Calculated properties

Formula & Symmetry & Theory & Result \\
\hline
magnesium rhodium germanide Mg$_3$Rh$_3$Ge & R-3m, no. 166 & DFT (r2SCAN) & interband imaginary permittivity ε″ at 3 eV 8.7; interband imaginary permittivity ε″ at 5 eV 8.4 \\
Mg-Ni-Pt-Zn compound Mg$_2$Ni$_2$PtZn$_5$ & P4/mbm, no. 127 & DFT (r2SCAN) & interband imaginary permittivity ε″ at 0.5 eV 110; interband imaginary permittivity ε″ at 0.75 eV 51; interband imaginary permittivity ε″ at 1 eV 27; interband imaginary permittivity ε″ at 1.25 eV 20; interband imaginary permittivity ε″ at 1.5 eV 20; interband imaginary permittivity ε″ at 2 eV 19 \\
P1 Pd1 Se2 Y4 & P2/m, no. 10 & DFT (r2SCAN) & interband imaginary permittivity ε″ at 0.5 eV 46; interband imaginary permittivity ε″ at 0.75 eV 32; interband imaginary permittivity ε″ at 1 eV 16; interband imaginary permittivity ε″ at 1.25 eV 9.2; interband imaginary permittivity ε″ at 1.5 eV 6.4; interband imaginary permittivity ε″ at 2 eV 3.3 \\
La2NiAs2 & P63/mmc & DFT (r2SCAN) & interband imaginary permittivity ε″ at 3 eV 8.3; interband imaginary permittivity ε″ at 5 eV 8.2 \\
Ag-Au-Zn compound Ag$_6$Au$_5$Zn & C2/m, no. 12 & DFT (r2SCAN) & interband imaginary permittivity ε″ at 3 eV 4.5; interband imaginary permittivity ε″ at 5 eV 4.2 \\
Cu-Ga compound CuGa & C2/m, no. 12 & DFT (r2SCAN) & interband imaginary permittivity ε″ at 3 eV 14; interband imaginary permittivity ε″ at 5 eV 6.5 \\
Ag-Au-Al compound AgAu$_6$Al & P4/mmm, no. 123 & DFT (r2SCAN) & interband imaginary permittivity ε″ at 3 eV 8.8; interband imaginary permittivity ε″ at 5 eV 4.5 \\
HfNb2B6 & P6/mmm & DFT (r2SCAN) & interband imaginary permittivity ε″ at 3 eV 9.5; interband imaginary permittivity ε″ at 5 eV 9.5 \\
La-Pt-Cu-Ga compound LaPt$_4$CuGa$_2$ & R-3m, no. 166 & DFT (r2SCAN) & interband imaginary permittivity ε″ at 0.5 eV 67; interband imaginary permittivity ε″ at 0.75 eV 48; interband imaginary permittivity ε″ at 1 eV 38; interband imaginary permittivity ε″ at 1.25 eV 31; interband imaginary permittivity ε″ at 1.5 eV 27; interband imaginary permittivity ε″ at 2 eV 18 \\
La3 Si1 Te2 & Immm, no. 71 & r²SCAN+rVV10 & interband imaginary permittivity ε″ at 3 eV 7.6; interband imaginary permittivity ε″ at 5 eV 9.9 \\
manganese aluminum & I4$_1$/amd, no. 141 & DFT (r2SCAN) & interband imaginary permittivity ε″ at 0.5 eV 31; interband imaginary permittivity ε″ at 0.75 eV 32; interband imaginary permittivity ε″ at 1 eV 30; interband imaginary permittivity ε″ at 1.25 eV 27; interband imaginary permittivity ε″ at 1.5 eV 23; interband imaginary permittivity ε″ at 2 eV 17 \\
PdAgAu6 & Amm2 & DFT (r2SCAN) & interband imaginary permittivity ε″ at 0.5 eV 44; interband imaginary permittivity ε″ at 0.75 eV 13; interband imaginary permittivity ε″ at 1 eV 8.2; interband imaginary permittivity ε″ at 1.25 eV 9.3; interband imaginary permittivity ε″ at 1.5 eV 11; interband imaginary permittivity ε″ at 2 eV 9.3 \\
Y-Pd-Ga compound YPd$_2$Ga & R-3m, no. 166 & DFT (r2SCAN) & interband imaginary permittivity ε″ at 0.5 eV 51; interband imaginary permittivity ε″ at 0.75 eV 17; interband imaginary permittivity ε″ at 1 eV 8.2; interband imaginary permittivity ε″ at 1.25 eV 6.6; interband imaginary permittivity ε″ at 1.5 eV 8.1; interband imaginary permittivity ε″ at 2 eV 9.0 \\
W2N3 & Cm & DFT (r2SCAN) & interband imaginary permittivity ε″ at 0.5 eV 3.7; interband imaginary permittivity ε″ at 0.75 eV 3.9; interband imaginary permittivity ε″ at 1 eV 3.9; interband imaginary permittivity ε″ at 1.25 eV 4.4; interband imaginary permittivity ε″ at 1.5 eV 7.9; interband imaginary permittivity ε″ at 2 eV 9.7 \\
Sr-Pd-Sn compound Sr$_2$Pd$_3$Sn & R-3m, no. 166 & DFT (r2SCAN) & interband imaginary permittivity ε″ at 0.5 eV 45; interband imaginary permittivity ε″ at 0.75 eV 48; interband imaginary permittivity ε″ at 1 eV 40; interband imaginary permittivity ε″ at 1.25 eV 24; interband imaginary permittivity ε″ at 1.5 eV 17; interband imaginary permittivity ε″ at 2 eV 11 \\
La4 P1 Sb2 Se1 & P2/m, no. 10 & r²SCAN+rVV10 & interband imaginary permittivity ε″ at 3 eV 9.2; interband imaginary permittivity ε″ at 5 eV 7.6 \\